1. amorphous In-Ga mixed oxide with a molar In-to-Ga ratio of 2:1, In atom (bonded to 5 O; to 6 O without the defect; 2.41 Å from the defect) at an O vacancy (charge 0; the missing O was bonded to 4 In; nearest metals In at 1.8 Å, In at 1.9 Å, In at 2.4 Å, In at 2.5 Å and Ga at 3.5 Å): r²SCAN (remark: not checked against measurements; a learned potential made the glass; with the core hole its sign may differ) initial-state contribution to the In 1s binding energy shift from the average over In atoms in the defect-free film 0.30 eV, In 1s binding energy shift in the initial-state approximation, relative to the same atom without the defect 0.24 eV
2. ζ-niobia, Rh at the Nb position: r²SCAN (remark: this charge state isn't settled) Bader charge on Rh for defect charge state q = +4 1.96 e